First-principles data

At the DFT (r2SCAN) level, an In atom (bonded to 5 O and 1 H; to 5 O without the defect; 1.95 Å from the defect) at an O vacancy holding one H (charge -1; as H on metal; the missing O was bonded to 3 In and 1 Zn; nearest metals Ga at 1.7 Å, In at 1.7 Å, In at 2.5 Å, In at 2.9 Å and Zn at 3.2 Å) in amorphous In-Ga-Zn-O (In:Ga:Zn = 4:1:1) (remark: not checked against measurements; a learned potential made the glass; metals trap two of the electrons, and in HSE06 such forms are almost never as stable as charge +1; without the cell's charged background, about 0.2 eV higher per unit of positive charge; with the core hole its sign may differ) shows an initial-state ΔBE(In 1s) vs. the In mean in the defect-free film of 0.14 eV and an initial-state indium 1s core-electron binding energy minus that of the same atom without the defect of 0.22 eV.